DFT results

Calculations on monoclinic Ta₅C₄ (C2/m) with r²SCAN yield a net spin moment of 0.0 μB/atom.
With r2SCAN+rVV10, we obtain for rhombohedral Y₂CoRu₃ (R3̄m) a heat of formation of -0.3 eV/atom.
With r2SCAN+U, we obtain for tetragonal Zn₃MnFe₈O₁₆ (P4̄m2) a heat of formation of -1.7 eV/atom.
Calculations on NaYMg30O32 (P4/mmm) with r²SCAN yield a theoretical density of 3.67 g/cm3, an energy relative to competing phases of 32 meV/atom and an atomization energy per atom of 5.25 eV/atom.
Calculations on monoclinic FeSbSe (P2₁/c) with r²SCAN yield a calculated band gap Eg of 0.7 eV.
Calculations on the (112) facet of tetragonal ZrAl₂Ge (I4/mmm) with PBEsol yield a workfunction of 4.3 eV.
Calculations on orthorhombic SiCH₄Br (Pbca) with HSEsol yield a calculated band gap Eg of 6.0 eV.
As measured, K (bcc, Im-3m) has a work function of 2.3 eV (polycrystal, photoelectric). With r²SCAN, we obtain for the (321) facet of bcc potassium metal a workfunction of 2.3 eV.
Calculations on V2WCr (Immm) with r²SCAN yield a calculated band gap Eg of 0.0 eV.
With r²SCAN, we obtain for tetragonal Zr₅ZnSb₂ (I4/mcm) a modulus of rigidity of 59 GPa and a Young's modulus of elasticity of 152 GPa.
With r2SCANh, we obtain for cubic PbZn₇In₁₆O₃₂ (P4̄3m) a theoretical density of 6.93 g/cm3 and an energy relative to competing phases of 41 meV/atom.
With r²SCAN, we obtain for the (031) surface of Hf2AlSi2 (Immm) a γ_surf of 1.6 J m-2.
Calculations on tetragonal B₁₆BiAs₈P₇ (I4̄) with r2SCANh yield a calculated band gap Eg of 1.5 eV.
With r²SCAN, we obtain for CdZn3S4 (P-43m) a heat of formation of -0.9 eV/atom.
Calculations on NaCrW2O8 (P2/c) with r2SCAN+U yield a largest site-resolved magnetic moment of 2.41 Bohr magnetons, a magnetisation μ0M of 0.00 T and an energetic preference for ferromagnetism over the lowest-lying alternative ordering of -5 meV per magnetic atom.
Calculations on orthorhombic yttrium borate (YBO₃) (Cmcm) with PBEsol, at the excited state's structure yield a Ce³⁺ 5d-to-CB energy separation ΔE of 0.86 eV.
With r2SCAN+rVV10, we obtain for the (0001) surface of rhombohedral LaOF (R-3m) a γ_surf of 0.6 J m-2.
Calculations on LaNi5Ge3 (Cmcm) with r²SCAN yield a cell volume per atom of 15 A^3/atom.
With r2SCAN, with a core hole, we obtain for ilmenite-type zinc metatitanate (element: O) an average O 1s binding energy (core-hole method) of 527.92 eV and a largest O 1s core-level shift between any two sites of 0.00 eV.
Calculations on tetragonal Rb₂MgCl₄ (I4/mmm) with EOM-CCSD yield a mean F-center absorption energy (EOM-CCSD) of 2.84 eV, an EOM-CCSD energy of the lowest component of the F-centre absorption band of 2.57 eV and an EOM-CCSD splitting of the F-centre absorption band of 0.41 eV.
With r²SCAN, we obtain for Li2Pt5Si3 (Cmc21) a modulus of rigidity of 37 GPa and a Young's modulus of elasticity of 104 GPa.
Calculations on interstitial Br in InAsSe3 (Cmc21) with the study of a defect (r2SCAN+rVV10, against HSE06's band edges) yield a defect formation energy for a midgap Fermi level, minimized over the allowed atomic chemical potentials of 2.30 eV and an energy to form the interstitial from its elemental reservoir at a mid-gap Fermi level of 1.22 eV.
Calculations on orthorhombic Sc₅Ge₄ (Pnma) with r²SCAN yield a cell volume per atom of 20 A^3/atom.
With the study of a defect (r2SCAN, against HSE06's band edges), we obtain for an oxygen vacancy defect in trigonal Sr₄Ta₂O₉ (P3̄c1) an oxygen vacancy formation energy (oxygen-poor limit, EF at midgap) of -0.15 eV.
Calculations on monoclinic Ca₈Y₇Bi₈RhSe₃₂ (C2/m) with HSEsol yield a heat of formation of -1.4 eV/atom.
With r²SCAN, we obtain for monoclinic Ir₃Zn₈ (C2/m) a theoretical density of 12.20 g/cm3, an energy relative to competing phases of 50 meV/atom, an atomization energy per atom of 3.25 eV/atom and an electronic density of states at the Fermi level N(EF) of 0.24 per eV per atom.
With r²SCAN, we obtain for rhombohedral YZrCo₆ (R3m) a net spin moment of 1.0 μB/atom.
With PBEsol, we obtain for orthorhombic Sr₂ZnS₃ (Pnma) a theoretical density of 4.09 g/cm3 and an energy relative to competing phases of 23 meV/atom.
With the study of a defect (r2SCAN+rVV10, against HSE06's band edges), we obtain for substitutional arsenic on the selenium site in rhombohedral NbSeF₉ (R3) a defect formation energy for a midgap Fermi level, minimized over the allowed atomic chemical potentials of 0.63 eV.
With r²SCAN, we obtain for hexagonal ThCu₃ (P6₃/mmc) a calculated band gap Eg of 0.0 eV.
Calculations on orthorhombic Ba₃Ag₄Bi₄ (Immm) with r2SCAN+rVV10 yield a theoretical density of 8.55 g/cm3, an energy relative to competing phases of 17 meV/atom, an atomization energy per atom of 3.32 eV/atom and an electronic density of states at the Fermi level N(EF) of 0.16 per eV per atom.
With r²SCAN, we obtain for cubic BiPdS (P2₁3) a cell volume per atom of 21 A^3/atom.